Task: estimate the DFT (PBEsol) result for LuMnRuSi2 (space group No. 119).
Answer: net moment 0.5 μB per atom

Task: estimate the HISS result for a Hg-for-Zn substitution (HgZn) (site 2 of 4) in 8H-zinc sulfide (x_Hg = 3.12%).
Answer: calculated widest gap near the Fermi level 3.659 eV and calculated gap between filled and empty levels 3.659 eV
As measured, undoped ZnS (8H, P63mc) has a band gap of 3.83 eV.